Calculated properties

1. interstitial O near the interface of SiO2 on the polar faces of 4H-SiC, 0.3 Å into the 4H-SiC from interface 1, the Si face, (0001), of 4H-SiC against SiO2, bonded to 1 C + 1 Si at charge 0, bonded to 4 Si at charge -2: TASK (remark: one site in one model; one charge is only metastable; its depth differs with its charge; the same calculation in HSE06 missed its lab check) (0/-1) charge transition level above the VBM of 4H-SiC 5.84 eV, (0/-2) charge transition level above the VBM of 4H-SiC 3.29 eV